At the PBEsol+DMFT level, Sn at the Ga position in Co-Ga compound Co7Ga in Fm-3m (sublattice concentration 1/4) shows a max. long-lived d moment (PM state) of 0.841 μB and a max. d-shell μ_inst of 1.655 μB.
At the PET-OMAD-S (machine-learned potential) level, In2GeS in I-42d (remark: without LO-TO splitting) shows a highest-frequency Γ mode without LO–TO splitting of 241 1/cm.
According to PET-OMat-S (machine-learned potential), neutral antisite vanadium on the Se sublattice in a sheet of vanadium(IV) selenide (36-atom cell, V-rich growth conditions) has a formation energy of 1.73 eV.
According to DFT-PBEsol, a neutral Ga monovacancy (site 1 of 5) in ordered Ga0.875Al0.125P in Pm (periodic cell with 32 atoms) (remark: doubtful) has a total spin moment per cell of 0.266 μB and a largest local spin magnetic moment μ_spin of 0.065 μB.
According to PBEsol+DMFT, TiNi3Si4 (titanium nickel silicide) in Pmc2_1 has a max. long-lived d moment (PM state) of 0.141 μB and a max. d-shell μ_inst of 1.607 μB.
At the DFT (LDA) level, the Ti-Mo-Al compound Ti3MoAl2 in P-3m1 shows a N(E) within ~0.4 eV of E_F of 0.597 states/eV per atom.
According to DFT-r2SCAN, the (11-20) surface of CaNiO3 in R-3c (8.0 Å film) has a WF of 6.43 eV.
At the AM05 level, the Ca-Pd-In-Sn compound Ca2Pd4InSn in P-3m1 shows a theoretical bandgap of 0.00 eV.
According to DD-r2SCANH, Tl at the In position (site 2 of 2) in Rb4In2S5 (rubidium indium sulfide) in P-1 (sublattice concentration 1/8) has a theoretical width of the largest electronic gap close to E_F of 4.094 eV and a theoretical HOMO-LUMO energy gap ΔE_HL of 4.094 eV.
At the BEEF-vdW level, Si at the P position in cadmium germanium diphosphide chalcopyrite (sublattice concentration 1/16) shows a total spin moment per cell of 0.940 μB and a largest local spin magnetic moment μ_spin of 0.165 μB.
According to r2SCAN+SOC, the (100) surface plane of V-Ir compound VIr5 in Cmmm (t_film = 3.8 Å) has a theoretical bandgap of 0.00 eV.
According to DFT-PBEsol, neutral antisite Ge on the Si sublattice in Mg2GeSi2O8 in C2/m (vs. pure elements, 26 atoms/cell) has a formation energy of 3.14 eV.
At the N12 level, Y substituting for Pt (site 2 of 3) in Pt3Al in P4/mbm (1 in 24) shows a ΔE_sub of -1.22 eV.
At the DFT-HSE06 level, Cu3BiSe4 (copper bismuth selenide) in I-42m shows a N(E) within ~0.4 eV of E_F of 0.286 states/eV per atom.
According to DFT-HSE06, Cu at the Ni position in Ba-Ni-Ga compound BaNiGa2 in Cmcm (sublattice concentration 1/8) has a ΔE_sub of 0.32 eV.
At the MS-B86bl level, a neutral Pt-on-Fe antisite in HfFe4Pt in F-43m (24-atom cell, from the pure elements) (remark: doubtful: it includes the strain energy of another functional's geometry) shows a formation energy of -0.96 eV.
According to DFT-PBEsol, Ru substituting for Cd in CdAs2 in I4122 (1 in 8) (remark: doubtful: the moment doesn't fit the electron count, so bands are partly filled on this k-mesh) has a total spin moment per cell of 0.511 μB and a largest local spin magnetic moment μ_spin of 0.240 μB.
At the DFT-PBEsol level, indium monoantimonide-IV in Cmcm (remark: doubtful) shows a N(E) within ~0.4 eV of E_F of 0.365 states/eV per atom.
At the DFT (LDA) level, Mo2Ir5Pt in Amm2 shows a mean atomic volume of 14.1 Å³ per atom.
According to DFT-HSE06, Co at the Cr position in Na2ScCrO4 (sodium scandium chromium oxide) in P2/m (sublattice concentration 1/4) (remark: doubtful: the run may have ended in a false, metastable or unconverged electronic or spin state) has a theoretical width of the largest electronic gap close to E_F of 2.957 eV, a theoretical HOMO-LUMO energy gap ΔE_HL of 2.957 eV, a total spin moment per cell of 9 μB and a largest local spin magnetic moment μ_spin of 2.880 μB.
At the DFT-PBEsol level, ordered Sr0.2Ca0.8O in C2/m (remark: doubtful) shows an effective mass of electrons of 0.54 m_0.
According to DFT-r2SCAN, neutral antisite Cu on the W sublattice (12-fold site) in W-Ru-Cu-Al compound W2RuCuAl4 in Pmm2 (vs. pure elements, 32 atoms/cell) has a formation energy of -0.14 eV.
At the DFT-PBEsol level, a neutral Fe-on-Hf antisite in MgHfFe4 in F-43m (24-atom cell) shows a mean radial displacement of the defect's first coordination shell (positive outward) of -0.037 angstrom and a largest displacement of a host atom of 0.088 angstrom.
At the SCAN+rVV10 level, Rb substituting for Cs (14-fold site) in Cs3PtH5 in P4/mbm (1 in 12) shows a ΔE_sub of 0.22 eV.